Simulation summary

Crystal, Space group, System, Functional, Result
LiMgPdSn, F-43m, "(110) surface, 4.5 Å film", r2SCAN, nearest-neighbor distance averaged over all atoms 2.685 angstrom; slab thickness between the outermost nuclei 3.168 angstrom; smallest interatomic separation 2.625 angstrom
gadolinium boride (GdB2), -, "(11-20)-cut slab, ca. 8 Å thick, outermost gadolinium exchanged for scandium", PBEsol, nearest-neighbor distance averaged over all atoms 2.014 angstrom; out-of-plane distance between the outermost atoms 6.338 angstrom; nearest-neighbor distance between a substituted site and the rest of the film 2.619 angstrom